SevenNet-l3i5 (machine-learned potential) gives Bi₆TeO₁₂ (space group R3̄) (remark: without LO-TO splitting) a highest zone-center phonon of 629 cm⁻¹.
PET-OMat-S (machine-learned potential) predicts that Ti₂SiGe (space group C2/m) (remark: without LO-TO splitting) has a highest zone-center phonon of 368 cm⁻¹.
PBEsol gives V6O (space group P-31m) (remark: without LO-TO splitting) a highest zone-center phonon of 584 cm⁻¹.
PBEsol gives TiSi (space group Cmmm) (+1.5% uniaxial strain along [001]) (remark: without LO-TO splitting) a highest zone-center phonon of 353 cm⁻¹.